Simulation summary

Crystal & Symmetry & Case & Theory & Total magnetic moment change ΔM upon vacancy formation [μB] \\
\hline
orthorhombic Ba$_{2}$Sn & Pnma, no. 62 & neutral barium vacancy & r²SCAN+rVV10 & 0.00 \\